First-principles data

According to r2SCAN meta-GGA, interstitial B paired with Mg substituting for Cu in cubic Cu (space group Fm-3m, no. 225) (108-site supercell, 2.27 Å apart, sharing 4 host neighbours, B beside 5 Cu) has a nearest B–Cu separation of 1.87 Å.